crystal, space group, system, theory, result
LaZrNO2, Pnma, "N-site C (CN), 1 in 8", r²SCAN, lattice constant a 5.767 angstrom; cell parameter along the b axis 8.531 angstrom; unit-cell parameter c 5.743 angstrom; mean distance between the dopant and its 4 nearest neighbours 2.421 angstrom; relative variation of the volume per atom 0.304 %
SrNiCuGa, R3m, "Cu-site Li (LiCu), 1 in 8", r²SCAN, lattice constant a 4.201 angstrom; unit-cell parameter c 15.77 angstrom; mean distance between the dopant and its 6 nearest neighbours 2.516 angstrom; relative variation of the volume per atom 0.418 %
HfTi2Se6, P-31c, -, r2SCAN+D3(BJ), lattice constant a 6.260 angstrom; unit-cell parameter c 12.16 angstrom; ρ 6.020 g/cc; mean distance to the closest neighbouring atom 2.571 angstrom; mean interatomic distance between selenium and its 3 nearest neighbouring atoms 2.588 angstrom
tungsten diarsenide (WAs2), C2/m, "W-site Pt (PtW), 5% Pt", r²SCAN, lattice constant a 9.087 angstrom; cell parameter along the b axis 3.376 angstrom; unit-cell parameter c 7.693 angstrom; mean distance between the dopant and its 11 nearest neighbours 2.919 angstrom; relative variation of the volume per atom 0.679 %
chalcopyrite silver aluminum selenide, -, "Se-site Te (TeSe), 1 in 16", HSE06, lattice constant a 6.038 angstrom; unit-cell parameter c 11.04 angstrom; mean distance between the dopant and its 4 nearest neighbours 2.677 angstrom; relative variation of the volume per atom 1.413 %
Zr2MoB6, P6/mmm, -, r²SCAN, lattice constant a 5.362 angstrom; unit-cell parameter c 3.524 angstrom; ρ 6.497 g/cc; mean distance to the closest neighbouring atom 2.010 angstrom; minimum interatomic distance 1.760 angstrom
Sr2MgGa3Al4, C222, "Sr-site Ca (CaSr), 1 in 6", r²SCAN, lattice constant a 6.199 angstrom; cell parameter along the b axis 6.199 angstrom; unit-cell parameter c 11.30 angstrom; mean distance between the dopant and its 16 nearest neighbours 3.450 angstrom; relative variation of the volume per atom -0.933 %
Ti6N, C2/m, "Ti-site W (WTi), 1 in 24", r²SCAN, lattice constant a 5.108 angstrom; cell parameter along the b axis 8.837 angstrom; unit-cell parameter c 4.743 angstrom; average nearest-neighbor distance at the doped site 2.079 angstrom; relative variation of the volume per atom -0.596 %
Ba2Pd4AuSn3, C222, "Sn-site Al (AlSn) (5-fold site), 1 in 9", GGA-PBEsol, lattice constant a 6.651 angstrom; cell parameter along the b axis 6.581 angstrom; unit-cell parameter c 10.53 angstrom; mean distance between the dopant and its 5 nearest neighbours 2.484 angstrom; relative variation of the volume per atom -1.069 %
TaBSe, R-3m, -, r2SCAN+D3(BJ), lattice constant a 3.241 angstrom; unit-cell parameter c 29.50 angstrom
ordered Hf0.5Ti0.5Ge0.25Si1.75, C2, "Ge-site Zn (ZnGe), 1 in 4", r²SCAN, lattice constant a 8.751 angstrom; cell parameter along the b axis 8.485 angstrom; unit-cell parameter c 4.941 angstrom; mean distance between the dopant and its 14 nearest neighbours 2.894 angstrom; relative variation of the volume per atom 0.153 %
TiRhZn, P-3m1, "Ti-site Nb (NbTi), 1 in 12", r²SCAN, lattice constant a 4.371 angstrom; unit-cell parameter c 5.265 angstrom; mean distance between the dopant and its 14 nearest neighbours 2.867 angstrom; relative variation of the volume per atom 0.715 %
Hf3S2SeTe3, P31m, -, r2SCAN+D3(BJ), lattice constant a 6.614 angstrom; unit-cell parameter c 6.439 angstrom; ρ 7.225 g/cc; mean distance to the closest neighbouring atom 2.664 angstrom; mean interlayer distance 6.439 angstrom
GeBi2Te4, R-3m, "Bi-site W (WBi), 1 in 8", r2SCAN+rVV10, lattice constant a 4.316 angstrom; unit-cell parameter c 41.64 angstrom; mean distance between the dopant and its 6 nearest neighbours 2.836 angstrom; relative variation of the volume per atom -1.626 %
SrAl2As2, R-3m, "Zn substituting for Al, 1 in 14", r²SCAN, lattice constant a 4.058 angstrom; unit-cell parameter c 25.98 angstrom; mean distance between the dopant and its 4 nearest neighbours 2.536 angstrom; relative variation of the volume per atom -0.370 %
NbRu2Al, Fm-3m, "Nb-site Zr (ZrNb), 1 in 8", r²SCAN, lattice constant a 6.168 angstrom; mean distance between the dopant and its 8 nearest neighbours 2.710 angstrom; relative variation of the volume per atom 0.652 %